a-InGaZnO4 (low density, 4.75 g/cc), O atom (neighbours Ga at 1.92 Å (which has 4 O), In at 2.16 Å (5 O), In at 2.26 Å (5 O), In at 2.49 Å (5 O); 2.73 Å from the defect) at an O vacancy holding one H (charge +1; as H on metal; the missing O was bonded to 2 In, 1 Ga and 1 Zn; nearest metals Ga at 2.0 Å, In at 2.0 Å, In at 2.5 Å, Zn at 2.8 Å and Zn at 3.5 Å) | HSE06 on r2SCAN geometries (remark: such values missed their lab check; a learned potential made the glass) | nuclear quadrupole coupling constant C_Q of ¹⁷O: 2.80 MHz | asymmetry parameter of the nuclear quadrupole interaction: 0.70